DFT results

At the GGA-PBEsol level, Co₂MoTa (Cmmm) shows a ΔHf of -0.06 eV atom⁻¹. According to HSE, LaCaNaBr₆ (P3) has a ΔHf of -2.13 eV atom⁻¹. According to GGA-PBEsol, GaCuLaMg (F4̄3m) has a ΔHf of -0.32 eV atom⁻¹. At the PET-MAD-S 1.6+D3(BJ) (machine-learned potential) level, BiSbTe2S (P2/m) shows a ΔHf of -0.30 eV atom⁻¹. According to rVV10, Pt₃SnS₄Se₂Te₂ (P1) has a ΔHf of -0.38 eV atom⁻¹. According to r²SCAN+SOC, Ba6Sr2CaZn3 (Cmm2) has a ΔHf of -0.07 eV atom⁻¹. At the r²SCAN level, YCuGeS₄ (I4̄) (remark: doubtful: it relaxed to a cell whose proportions differ from the given one's by over 8%) shows a ΔHf of -1.02 eV atom⁻¹. According to HSE, SnSi9 (Imm2) (remark: doubtful: it includes the strain energy of another functional's geometry) has a ΔHf of 0.05 eV atom⁻¹. According to rev-vdW-DF2, Al₄InN₄Sb (R3m) (remark: doubtful: it includes the strain energy of another functional's geometry) has a ΔHf of -0.85 eV atom⁻¹. According to HSE, CdHg2Zn2Te5 (R3m) has a ΔHf of -0.46 eV atom⁻¹. According to optB88-vdW, Ga₅Sb₃Te₃ (Pmm2) (remark: doubtful: it includes the strain energy of another functional's geometry) has a ΔHf of -0.20 eV atom⁻¹. According to r²SCAN, In₄LaBa (P6/mmm) has a ΔHf of -0.60 eV atom⁻¹.